Calculated properties

crystal & space group & system & theory & remark & result \\
\hline
the gas-phase ligand exchange RuHCl3 + BH3 → RuH2Cl2 + BH2Cl & - & - & CCSD(T)//ωB97X-D3(BJ) & not checked against measurements; a ground state's spin is unsure; one step's saddle wasn't found in DFT; its basis overbinds saddles with such heavy atoms, so the barrier is probably too low & transition-state enthalpy at 298 K (relative to the separated reactants, triplet path, step 2 of 2) -89.4 kJ/mol \\
gaseous GeH2(OH2) & - & name: aquadihydridogermanium & G0W0@ωB97X-D3(BJ)//ωB97X-D3(BJ) & - & binding energy of occupied level 1 (counted from the highest, with levels of like energy grouped) 8.5 eV; binding energy of occupied level 2 (counted from the highest, with levels of like energy grouped) 10.8 eV; binding energy of occupied level 3 (counted from the highest, with levels of like energy grouped) 13.9 eV; binding energy of occupied level 4 (counted from the highest, with levels of like energy grouped) 15.9 eV; binding energy of occupied level 5 (counted from the highest, with levels of like energy grouped) 17.6 eV \\
TiAl$_{3}$ (titanium trialuminide) & I4/mmm, #139 & D0₂₂, (001)[110] shear, other stress components relaxed & r²SCAN & past the first instability in r2SCAN & shortest Ti-Al distance (among the unstrained crystal's neighbours, at the highest stress) 2.7 Å; longest Ti-Al distance (among the unstrained crystal's neighbours, at the highest stress) 3.20 Å; shortest Al-Al distance (among the unstrained crystal's neighbours, at the highest stress) 2.65 Å; longest Al-Al distance (among the unstrained crystal's neighbours, at the highest stress) 3.18 Å \\
zinc-blende indium monophosphide & - & Al$_\text{In}$, uncharged & PBEsol (partly with r2SCAN force constants) + T-matrix & not checked against measurements & lowest resonant phonon-scattering frequency (sharp or broad, from the scattering phase shifts) 2.9 THz \\